DFT results

* Bi1 Sb4 Sc3 Se4 Te8, 2D slab: DFT (PBE) (remark: doubtful) electron affinity χ 4.50 eV
* La1 Nb2 O14 Y5 (space group C2/m): SevenNet-0 (machine-learned potential) enthalpy of formation -3.32 eV per atom
* rhombohedral BiAlO3 (space group R3c), (11-20) face, 10.7-Å-thick slab: PBE0 ionisation energy 6.91 eV
* Zr2SiGe (space group Pmn21), (100) surface, 11.5 Å film: DFT-LDA E_vac − EF 3.78 eV